DFT results

Formula	Functional	Remark	Standard deviation over samples of the long-range migration barrier from the deepest site, charge +2 [eV]
oxygen vacancy in amorphous InGaZnO4 (cooling rate 270 K/ps)	r2SCAN meta-GGA	a learned potential made the glass; not checked against measurements	0.25